Simulation summary

Compound; System; Theory; Remark; Mean N–cation separation for N bonded to 4 cations in the interior of the film [Å]; Average net Bader charge of nitrogen atoms bonded to 4 cations within the film [e]
a free-standing (110) film of 8 cation layers cut from cubic (fluorite, Fm-3m) CeO2; with 1 × (3 O replaced by 2 N) on each face per 42 Å² cell; r2SCAN+rVV10; not checked against measurements; 2.28; -1.35